Formula, System, Method, Remark, Length of the breaking Rh-C bond in the transition state [Å], "Magnitude of the imaginary vibrational wavenumber at the saddle point, slab kept rigid [1/cm]", net Bader charge of the adsorbate at the transition state [e], ΔE_ZPE‡ for the forward reaction [eV]
the reaction Rh(C2H4)2(acac)* → Rh(C2H4)(acac)* + C2H4* on Rh(100), acac: acetylacetonate, rev-vdW-DF2, DFT didn't follow the whole path, 2.13, 231, -0.46, -0.03